crystal & symmetry & system & functional & remark & result \\
\hline
amorphous 1:2:1 indium-gallium-zinc oxide & - & O atom (bonded to 1 In, 1 Ga and 1 Zn; 2.75 Å from the defect) at an O vacancy holding one H (charge +1; as H on metal; the missing O was bonded to 2 In and 1 Ga; nearest metals In at 2.0 Å, In at 2.1 Å, Ga at 3.0 Å, In at 3.3 Å and Zn at 3.3 Å) & LAK on r2SCAN geometries & such values missed their lab check; a learned potential made the glass & ¹⁷O quadrupole coupling constant (C_Q) 4.88 MHz \\
zinc blende Ge$_{0.5}$Si$_{0.5}$ & F$\bar{4}$3m, #216 & silicon-site gallium, ordered cell, defect charge -1, defect density 1e20 cm⁻³, relaxation time approximation at 300 K, scattering by free carriers not included & r2SCAN + T-matrix and Boltzmann transport & this method missed its lab check on dopants that give free carriers; the real, disordered material conducts heat much less well & ν at 50% cumulative κ$_L$ 1.7 THz; phonon MFP Λ at κ$_{cum}$/κ$_L$ = 50% 910 nm \\
cubic GaAs & - & defect pair of gallium-site copper and arsenic-site oxygen, lowest-energy configuration for each charge state & DFT-r2SCAN & - & V$_{rel}$ (q = -1, E$_F$ = VBM) -20.7 Å^3; defect relaxation volume in charge state -1 at E$_F$ = E$_{CBM}$ -38.5 Å^3; gradient of formation energy against tensile biaxial strain, (001) plane, charge -1, p-type limit (E$_F$ at VBM) 107 meV/%; dE_f/dε for uniaxial stress ∥ [110] (ε > 0 in tension, q = -1, E$_F$ = E$_{VBM}$, min. over orientations) 29 meV/%; maximum strain derivative of the defect formation energy over orientations, uniaxial tension along [110], charge state -1, Fermi level at the VBM 76 meV/% \\
SiCl$_2$OCH(CH$_2$N(CH$_3$)$_2$)(CH$_3$)* → SiCl$_2$* + dmap* on the Ni/Si-terminated NiSi(111) surface & - & dmap: 1-dimethylamino-2-propoxide & harmonic transition-state theory on r2SCAN+rVV10//rev-vdW-DF2 & the same calculation in rev-vdW-DF2 missed its lab check on barriers & log10 k$_f$(200 °C) in s⁻¹ 7.7; log10 k$_f$(300 °C) in s⁻¹ 8.5; log10 k$_f$(400 °C) in s⁻¹ 9.1; log10 of the site-normalized backward rate constant in s⁻¹ at unit coverages, 300 °C 5.4 \\
reaction of H$_2$O$_2$ with GeCl$_2$(OH)–OGeH$_3$ (model compound for GeO$_2$) in water that cleaves the Ge–O linkage but not the reagent's O–O bond & - & with 3 extra explicit water molecules and 1 M etchant, via an associative route & LC-ωPBE-D3(BJ)/SMD//B3LYP-D4 & this method missed its lab check & G$_{rel}$ of the reactant complex (RC) at 25 °C, with the infinitely separated reactants set to zero 21.7 kJ mol⁻¹; ΔG of the first intermediate (adduct) vs. separated reactants at 25 °C 45.3 kJ mol⁻¹; ΔG(separated reactants → adduct Int2) at 25 °C 46.6 kJ mol⁻¹; Gibbs free energy of TS3 (Ge-O bond cleavage) relative to the separated reactants at 25 °C 62.2 kJ mol⁻¹; G$_{rel}$ of the product complex (25 °C, reference: infinitely separated reactants) 39.3 kJ mol⁻¹ \\
gas-phase CoF(NH$_2$) fragmentation yielding CoF and NH$_2$ & - & - & ωB97M-V//ωB97X-D3(BJ) & not checked against measurements; a ground state's spin is unsure; spin-contaminated & energy required to break the bond at T = 0 K 3.44 eV \\
aqueous-phase reaction between CH$_3$C(O)OOH and SiH$_3$(GeH$_3$) forming CH$_3$COOH and SiH$_3$(OGeH$_3$) & - & in pure water, 1 M undissociated molecules, continuum solvation only & r2SCAN-D4/SMD//B3LYP-D4 & checked against only a few measurements & Gibbs free energy of reaction at 25 °C -410.4 kJ mol⁻¹ \\
gas-phase reaction AsCl2(NMe2) → AsCl2 + NMe2 & - & - & a collision-limit estimate on ωB97M(2)//PBE0-D3(BJ) & not checked against measurements & upper bound on log10(k∞/s⁻¹) at 200 °C -9.5; upper bound on log10(k∞/s⁻¹) at 300 °C -4.5; upper bound on log10(k∞/s⁻¹) at 400 °C -1.0 \\
monoclinic HfO2 & P21/c & N on O's site, charge +2, spin 1/2, on the O site with 3 Hf at a mean 2.08 Å, about C1 symmetry, nucleus: Hf with 7 O at 2.03 to 2.26 Å, 3.09 Å from the atom with the most spin & r2SCAN on HSE06 geometries & the isotropic part lacks core polarization & ¹⁷⁷Hf Fermi contact hyperfine interaction 25.5 MHz; axial hyperfine constant b of hafnium-177 with A∥ = a + 2b 2.54 MHz \\
amorphous 2:1:3 indium-gallium-zinc oxide & - & Ga atom (bonded to 4 O; 3.77 Å from the defect) at interstitial H (charge -1; as H on metal; nearest metals Zn at 1.7 Å, In at 2.0 Å, Zn at 3.0 Å, In at 3.0 Å and Zn at 3.5 Å) & LAK on r2SCAN geometries & such values missed their lab check; a learned potential made the glass; usually not the lowest form at this charge & ⁷¹Ga NMR quadrupolar coupling parameter C_Q -9.4 MHz \\
a shorted capacitor of tetragonal (P4mm) PbTiO3 (001) between Rh-ended RhAl(001) electrodes & - & 16 cation planes thick, ending in TiO2 below and PbO above, CsCl-type RhAl strained to fit the film, abrupt single-domain model, polarized toward the top interface & r2SCAN+rVV10 & not checked against measurements; the electrode is strained by up to 7.8% & mid-film out-of-plane polarization as a fraction of the bulk value 96 % \\
a single Cu adatom at a B step (with a triangular microfacet), with Mn in every second site of its edge, of Cu(111) & - & - & transition-state theory on r2SCAN+rVV10 with PBEsol's prefactor & this method missed its lab check on barriers; the added element's arrangement is assumed; only a scale, as the barrier is under 3 kT & per-path rate constant for adatom hopping on the terrace at 100 °C 1.6e+11 s⁻¹; per-path rate constant for adatom hopping on the terrace at 250 °C 3.2e+11 s⁻¹; per-path rate constant for adatom hopping on the terrace at 400 °C 4.8e+11 s⁻¹ \\
reaction Cu(acac)2* → Cu(acac)* + acac* on Al-terminated θ-CuAl2(001) precovered with 2.7 C2H5 per nm² & - & 1.83 nm² cell, acac: acetylacetonate & r2SCAN+rVV10//rev-vdW-DF2 & the same calculation in rev-vdW-DF2 missed its lab check on clean surfaces' barriers; the saddle has no imaginary mode on a rigid slab; the surface itself rearranges & apparent activation energy relative to the gas-phase reactant -4.14 eV \\
Ag & Fm$\bar{3}$m, #225 & hop of a single W impurity into an adjacent Ag vacancy, 2.9 Å hop along (0, 0.5, 0.5) in fractional coordinates & RPBE + a wind-force scattering model & the same calculation in r2SCAN missed its lab check; the functionals differ widely; not relaxed in its magnetic state & electron-wind coefficient K = Z*$_{wind}$ ρ for current along the jump (negative for a push along the electron flow) -605 micro-ohm cm \\
H-terminated Si(111) with one H per top-layer Si atom & - & etch step (*Si)3SiH + H2O(g) + H2O(g) → (*Si)2SiH(OH) + *SiH + H2O(g) (H2O breaking the Si-Si back bond, with a second H2O as the proton's relay), 1.15 nm² slab cell & r2SCAN+rVV10 & not checked against measurements & co-adsorption energy of both molecules before reaction (negative if bound) -0.49 eV; reaction energy from the separated reactants to the separated products 0.10 eV; final-state energy before desorption, relative to the separated reactants -0.27 eV; desorption energy of the gaseous reaction product 0.38 eV \\
Ta & Im$\bar{3}$m, #229 & H–vacancy complex & r2SCAN+rVV10 on rescaled r2SCAN geometries & not checked against measurements & log10 of the vacancy concentration per host atom required to trap 50% of the H at 100 °C -5.4; log10 of the vacancy concentration per host atom required to trap 50% of the H at 400 °C -3.2; log10 of the vacancy concentration per host atom required to trap 50% of the H at 800 °C -2.3 \\
wurtzite GaN & P6$_3$mc, #186 & nickel interstitial defect, M$_{tot}$ = 1 μ_B at q = +1, M$_{tot}$ = 0 μ_B at q = 0 & HISS & such barriers missed their lab check, and real ones can be far lower & electron capture barrier from Marcus theory (initial charge state +1) 0.01 eV; Marcus barrier height for hole trapping at the defect with charge 0 1.05 eV \\
gaseous TaEtCl⁻ & - & anion of: chloro(ethyl)tantalum & ωB97M-V//ωB97X-D3(BJ) & a ground state's spin is unsure & spin multiplicity of the ground state 3 \\
Mg-doped tetragonal (P42/nmc) ZrO$_2$ with Mg on 3.12% of cation sites and compensating vacancies on 1.56% of O sites & - & film constrained in plane to the (111) net of the polar phase, biaxially strained by +3%, own lowest-energy orientation, alloy modeled by one Zr$_{31}$MgO$_{63}$ SQS & DFT-PBEsol & not checked against measurements; the tetragonal cell is distorted, and is tetragonal only on average & shortest cell edge in the pseudocubic setting 5.110 angstrom; intermediate axis length of the pseudocubic unit cell 5.132 angstrom; largest of the three pseudocubic cell lengths 5.234 angstrom \\
bare NiAl(110) & - & Cl atom (bonded to Si) of intact adsorbed SiH3Cl, coverage 1.08 per nm² & RPBE ΔSCF on r2SCAN+rVV10 geometries & not checked against measurements; partly dissociated, with a bond stretched by over 18%; at best metastable, as a reacted form is lower & Cl 2p3/2 binding energy plus the adsorbate-free surface's work function minus the 2p3/2 binding energy of Cl bonded to Si in gaseous SiH$_3$Cl -2.56 eV \\
gas-phase reaction GeMe2(OH)2 → GeMe2(OH) + OH & - & - & ωB97M(2)//PBE0-D3(BJ) & not checked against measurements & bond strength as the dissociation enthalpy at T = 298 K 457.2 kJ mol⁻¹ \\
am-InGaZnO$_4$ with a surface OH concentration of 6.9 per nm² & - & Cl atom (bonded to Si; Cl-Si 2.15 Å) of intact adsorbed SiHCl3, coverage 0.86 × 10¹⁴ cm⁻² & r2SCAN ΔSCF on r2SCAN+rVV10 geometries & its lab check passed, but had no case like this; one small patch, and a learned potential made the glass; the surface is metastable, as it has a lower form; at best metastable, as a reacted form is lower; a bond of the surface opens & Cl 2p3/2 binding energy (referenced to the vacuum level of the adsorbate-free surface, calibrated to one measured line) 203.51 eV \\
second intermediate in the aqueous cleavage of the Si-O bond of Si(OH)3-OAl(OH)2(H2O) (a cluster model of a silicate of Al) by water & - & 3 further explicit waters, in pure water, associative path; at this point: adduct & B3LYP-D4/C-PCM & - & Si-O bond distance (bond to the leaving group) 1.973 angstrom \\
amorphous 5:1:6 indium-gallium-zinc oxide & - & Zn atom (bonded to 3 O; to 4 O without the defect; 3.45 Å from the defect) at an O vacancy holding one H (charge +1; as H on metal; the missing O was bonded to 1 In, 1 Ga and 2 Zn; nearest metals Zn at 1.9 Å, In at 2.0 Å, Ga at 2.9 Å, Zn at 3.5 Å and Zn at 3.6 Å) & DFT-r2SCAN & such values missed their lab check; a learned potential made the glass; includes a lasting rearrangement of the glass & C_Q (e²qQ/h) of ⁶⁷Zn 51.8 MHz; asymmetry parameter η of the electric field gradient tensor 0.59 \\
β-Ga$_2$O$_3$ & - & nitrogen interstitial defect, charge +1, spin 1, about Cs symmetry, nucleus: O with 1 N at 1.22 Å and 1 Ga at 2.01 Å, 1.22 Å from the atom with the most spin & PBEsol on HSE06 geometries & - & ¹⁷O isotropic hyperfine coupling constant -16.7 MHz; A$_{dip}$(¹⁷O) (A∥ = A$_{iso}$ + 2A_dip) 27.3 MHz; ¹⁷O quadrupolar coupling constant C$_Q$ -6.02 MHz; spin density integrated over the atom's Voronoi cell 0.608 electrons \\
wurtzite-structure GaN containing 4.17 at.% magnesium and 4.17 at.% titanium relative to total cations & - & zero stress, single Ga$_{44}$Mg$_2$Ti$_2$N$_{48}$ SQS, homogeneous polarization switching via the nonpolar h-BN-like phase & r2SCAN+rVV10 & not checked against measurements & ferroelectric switching barrier 424.1 meV per formula unit; E$_{reversed}$ − E$_{initial}$ (dopants fixed in place) 0.8 meV per formula unit; half the switched polarization along c 132.7 μC/cm2 \\
quartz (SiO$_2$) & P3$_2$21, #154 & silicon-site aluminum, charge +1, spin 1, about C2 symmetry, nucleus: Al with 4 O at 1.67 to 1.80 Å, part of the defect, 1.8 Å from the atom with the most spin & PBEsol on HSE06 geometries & HSE06, which gave the structure, may spread the hole too far; the isotropic part lacks core polarization & ²⁷Al isotropic hyperfine coupling constant -16.8 MHz; axial hyperfine coupling constant b of ²⁷Al with A∥ = a + 2b -0.17 MHz \\
substitutional Ge on the Sn site in freestanding SnO monolayer & - & - & r2SCAN+rVV10 & one charge is never the lowest in HSE06 (negative U); an unsure charge correction; such values missed their lab check & (+2/+1) charge transition level above the VBM 0.20 eV; (+2/+1) charge transition level below the CBM 3.22 eV; (+2/+1) charge transition level relative to the vacuum level -5.65 eV \\
the gas-phase reaction InMe2(OtBu) → InMe2(OH) + Me2C=CH2 & - & - & PBE0-D3(BJ) & not checked against measurements & ΔH‡_298K for a single step 240.6 kJ mol⁻¹; single-step entropy of the transition state relative to the reactants at 298 K and 1 bar 11 J/(mol K) \\
(2×2)-O_hcp/Ru(0001) at θ_O = 0.25 & - & surface Ru atom (bonded to O and 9 Ru, and to Br of the adsorbate; 1.1 Å below the adsorbate-free surface's top heavy atom; one of 3 alike) beside reacted SiBr4 (split into Br2Si (on O and Ru) and 2 × Br (on Ru)), coverage 0.99 × 10¹⁴ cm⁻² & r2SCAN ΔSCF on r2SCAN+rVV10 geometries & its lab check passed, but had no case like this; other products may be lower & Ru 3d5/2 core-level binding energy relative to E$_F$ (calibrated against one experimental peak) 280.09 eV; Ru 3d5/2 CLS relative to the substrate component 0.10 eV; initial-state Ru 3d5/2 chemical shift referenced to the substrate signal 0.18 eV; final-state contribution to the Ru 3d5/2 core-level shift relative to the substrate peak -0.08 eV \\
amorphous Si$_3$N$_4$ film surface with NH$_2$ and NH site densities of 4.3 and 4.3 nm⁻², respectively & - & reaction N-H* + SiMe(NMe2)3 → N-SiMe(NMe2)2* + HNMe2 (SiMe(NMe2)3 = tris(dimethylamino)(methyl)silane), surface cell area 1.16 nm², p = 10 Pa & transition-state theory on ωB97M-V//r2SCAN+rVV10 & r2SCAN+rVV10 missed its lab check on sticking probabilities; its edge-sharing tetrahedra may be unusually reactive; one patch of a glass that a learned potential made; the slab has a lower form & Arrhenius activation energy referenced to the adsorbed state at 250 °C 1.59 eV; log10 of the rate constant from the adsorbed state in s⁻¹ at 250 °C -4.6; decadic logarithm of the reverse reaction rate constant, k in s⁻¹, at 250 °C -7.5; base-10 logarithm of the reactive sticking coefficient, 250 °C -15.6 \\
surface reaction IrCl(CO)$_3$(ads) + AlI$_3$(ads) → Ir(CO)$_3$(ads) + AlClI$_3$(ads) on Al/Ir-terminated IrAl(110) & - & - & harmonic transition-state theory on rev-vdW-DF2 & this method missed its lab check on barriers; a bond is so stretched that an adsorbate may be little more than its pieces; the barrier may be far too high, as the path may not begin at the reactant's lowest pose; only an estimate, as no saddle converged & log10 of the site-normalized backward rate constant in s⁻¹ at unit coverages, 300 °C -1.4 \\